Calculated properties

When Mg4Pt2Ga3 in C2/m is calculated with PBEsol, the bulk modulus is 80 GPa. When Mo4Co3 in P6/mmm is calculated with r²SCAN, the bulk modulus is 285 GPa. When monoclinic ordered Ba0.25Ca0.75ZnSn in C2/m, no. 12 is calculated with PET-OMat-S (machine-learned potential), the bulk modulus is 39 GPa. When monoclinic Ag1 Cu1 K4 Sb2 in C2/m, no. 12 is calculated with r²SCAN, the bulk modulus is 19 GPa. We ran HSE06 on tetragonal Au2 C1 N1 Rh2 Sr4 in I4/mmm, no. 139 and found that its bulk modulus is 68 GPa. We ran PET-OMAD-S (machine-learned potential) on hexagonal Ag1 In1 Sr1 in P-62m, no. 189 and found that its bulk modulus is 43 GPa. We ran SevenNet-0 (machine-learned potential) on rhombohedral Co6 Fe3 Lu1 Y2 in R-3m, no. 166 and found that its bulk modulus is 97 GPa. We ran LDA on BaSr2CaSb2O in I4mm and found that its bulk modulus is 42 GPa.